DFT results

When BiSbF [C2/m, no. 12] is calculated with r2SCAN+rVV10, the calculated E_gap is 0.00 eV.
When the molybdenum iron aluminum silicide MoFe3Al6Si2 [P4/nmm, no. 129] is calculated with GGA-PBEsol, the formation energy from the elements is -0.39 eV atom⁻¹.
When the lithium manganese copper phosphide Li3Mn4CuP4 [Pccm, no. 49] is calculated with HSE06, the calculated E_gap is 1.12 eV.
When the vanadium nickel phosphide VNi3P3 [Cm, no. 8] is calculated with r2SCAN+rVV10 (remark: the magnetic order is undecided), the maximum on-site magnetic moment is 0.41 Bohr magnetons, the μ_0M is 0.00 T, the magnitude of the spin polarisation P at the Fermi energy is 0.00 % and the E(lowest non-FM order) − E(FM) is -1 meV per magnetic atom.
When the yttrium aluminum nitride YAl4N5 [Cmc21, no. 36] is calculated with r²SCAN, the volume is 11.6 Å3/atom.
We ran r²SCAN on the (1 1 3) surface plane of Ti-Cr-In-Sn compound Ti4Cr2InSn [P-4m2, no. 115] and found that its surface energy γ is 1.77 J/m².
When the (1 1 1) SrCaMnGeO6 surface [Pc, no. 7] is calculated with r²SCAN, the surface energy γ is 1.28 J/m².
We ran r2SCAN+rVV10 on CoGaTaS5 [P3m1] and found that its formation energy from the elements is -0.73 eV atom⁻¹.
We ran r²SCAN on strontium dioxide (SrO2) [C2, no. 5] and found that its calculated density is 4.35 g/cm³ and its atomisation energy per atom is 4.35 eV atom⁻¹. Experiment gives SrO2 (I4/mmm) a density of 4.78 g/cm³.
When AlMoO3(PO4) [P21/c] is calculated with r2SCAN+rVV10, the calculated density is 3.64 g/cm³, the energy above the convex hull of competing phases is 26 meV atom⁻¹ and the atomisation energy per atom is 5.87 eV atom⁻¹.
We ran r²SCAN on the Sc-Ta compound ScTa3 [Fm-3m, no. 225] and found that its formation energy from the elements is 0.23 eV atom⁻¹.
We ran r²SCAN on the Ti-Mo-Ni compound Ti4MoNi3 [Im-3m, no. 229] (remark: the magnetic order is undecided) and found that its maximum on-site magnetic moment is 0.26 Bohr magnetons, its μ_0M is 0.14 T, its magnitude of the spin polarisation P at the Fermi energy is 23 % and its E(lowest non-FM order) − E(FM) is 2 meV per magnetic atom.
When the bismuth zirconium oxide Bi2ZrO5 [P42, no. 77] is calculated with r2SCAN+rVV10, the calculated min. direct gap is 2.19 eV.
We ran r2SCAN+rVV10 on Ni2SbP [Pbcm] and found that its volume is 14.5 Å3/atom.
We ran r²SCAN on the La-Nb-Ag compound La2NbAg [P4/nmm, no. 129] and found that its calculated density is 6.96 g/cm³, its energy above the convex hull of competing phases is 112 meV atom⁻¹, its atomisation energy per atom is 4.31 eV atom⁻¹ and its D(E_F) is 0.95 per eV per atom.
When the (112) surface of Mn4Ir3Ge [Pmmm] is calculated with r²SCAN, the surface energy γ is 1.68 J/m².
We ran G0W0@r2SCAN on Na2Se2O7 [C2/c, no. 15] and found that its minimum over k of E_c(k) − E_v(k) in r2SCAN-based G0W0 is 7.18 eV and its G₀W₀/r²SCAN gap difference E_g(direct) − E_g(fundamental) is 0.00 eV.
When ordered Cd0.2Zn0.8O [Cmc21, no. 36] is calculated with r²SCAN, the calculated density is 6.16 g/cm³, the energy above the convex hull of competing phases is 14 meV atom⁻¹ and the atomisation energy per atom is 3.66 eV atom⁻¹.
When VTeF [Cmc21, no. 36] is calculated with r2SCAN+rVV10, the calculated E_gap is 0.00 eV.
When the Sc-Zr-Mn-Co compound ScZrMn3Co [P63mc, no. 186] is calculated with r²SCAN, the shear modulus is 66 GPa and the Young's modulus is 162 GPa.
When manganese monoarsenide (MnAs) [P63/mmc, no. 194] is calculated with r²SCAN, the calculated density is 6.03 g/cm³, the energy above the convex hull of competing phases is 30 meV atom⁻¹, the atomisation energy per atom is 3.47 eV atom⁻¹ and the D(E_F) is 0.30 per eV per atom. Experiment gives MnAs (hexagonal, P63/mmc) a density of 6.2 g/cm³ (X-ray diffraction).
When Ag(BF4)F [P4/n, no. 85] is calculated with r²SCAN, the incompressibility is 36 GPa.
We ran r2SCAN+U on Mo10O27 [P2/m] and found that its volume is 16.4 Å3/atom.
We ran r²SCAN on the yttrium scandium germanide YSc2Ge [Cmcm, no. 63] (remark: the magnetic order is undecided) and found that its magnetic moment per atom is 0.20 μB per atom.